Simulation summary

Pb5Si3 (Cm); rev-vdW-DF2; mean atomic volume: 33.7 A^3/atom